compound & symmetry & theory & result \\
\hline
CuSe$_2$O$_5$ & P2$_1$/c, No. 14 & r2SCAN & nearest neighbours (Se–O) 1.67 Å; nearest neighbours (Cu–O) 1.94 Å \\
Ba3Pt2Zn2 & Immm & r2SCAN & nearest neighbours (Pt–Zn) 2.58 Å; nearest neighbours (Ba–Zn) 3.31 Å \\